[optB88-vdW] K2CdSnS4 [I-4]: orientationally averaged effective hole mass (harmonic average) = 0.822 mₑ
[DFT (LDA)] InAlGa2Se6 [Cm]: orientationally averaged effective hole mass (harmonic average) = 0.774 mₑ
[OFR2] LiHfNO [Pmmn] (remark: doubtful): orientationally averaged effective hole mass (harmonic average) = 0.428 mₑ
[DFT (PBEsol)] MgBe3Se3Te [Pmm2]: orientationally averaged effective hole mass (harmonic average) = 0.413 mₑ, VRH shear modulus G = 33.70 GPa, VRH Young's modulus = 86.15 GPa, VRH Poisson's ratio = 0.278, aggregate compressional wave velocity VP = 5.075 km s⁻¹
[DFT (PBEsol)] TiSiO4 [I-4] (remark: doubtful): orientationally averaged effective hole mass (harmonic average) = 1.632 mₑ
[DFT (PBEsol)] Sr3CaCl8 [Pm-3m]: orientationally averaged effective hole mass (harmonic average) = 0.982 mₑ, VRH shear modulus G = 14.20 GPa, VRH Young's modulus = 38.03 GPa, max. Γ phonon freq. (computed cell) = 214.8 cm-1, enthalpy of mixing ΔH_mix from the Fm-3m end members SrCl2 and CaCl2 = 4.862 meV per atom, VRH Poisson's ratio = 0.340
[MS2] BaAg2Te2 [P-3m1]: orientationally averaged effective hole mass (harmonic average) = 0.208 mₑ
[DFT (r2SCAN)] KLiZrF6 [P312] (remark: doubtful): orientationally averaged effective hole mass (harmonic average) = 7.521 mₑ
[rMS-RPBEl] CaAlInO4 [P21/m] (remark: doubtful): orientationally averaged effective hole mass (harmonic average) = 2.107 mₑ
[hybrid DFT (HSE06)] InGa2BAs2P2 [Cm]: orientationally averaged effective hole mass (harmonic average) = 0.194 mₑ, enthalpy of mixing ΔH_mix from the Cm end members InGa2BAs4 and InGa2BP4 = -4.383 meV per atom
[optB88-vdW] CaWS4 [I41/a]: orientationally averaged effective hole mass (harmonic average) = 1.273 mₑ
[OFR2] Sr2CaO3 [P-3m1]: orientationally averaged effective hole mass (harmonic average) = 0.851 mₑ
[DFT (PBEsol)] ZnInGaSe2STe [P1]: orientationally averaged effective hole mass (harmonic average) = 0.264 mₑ, VRH shear modulus G = 20.45 GPa, VRH Young's modulus = 51.79 GPa, max. Γ phonon freq. (computed cell) = 315.0 cm-1, enthalpy of mixing ΔH_mix from the P1 end members ZnInGaSe3Te and ZnInGaS3Te = 1.644 meV per atom, VRH Poisson's ratio = 0.266
[DFT (r2SCAN)] SrSnSe2 [R-3m]: orientationally averaged effective hole mass (harmonic average) = 0.337 mₑ, VRH shear modulus G = 27.89 GPa, VRH Young's modulus = 70.20 GPa, C11 = 81.79 GPa, C12 = 24.90 GPa
[MGGAC] SnC2N2Te2 [P-1]: orientationally averaged effective hole mass (harmonic average) = 0.565 mₑ
[DFT (r2SCAN)] Sn2GeSi7 [Imm2] (remark: doubtful: the gap is so narrow that the bands may be inverted): orientationally averaged effective hole mass (harmonic average) = 0.171 mₑ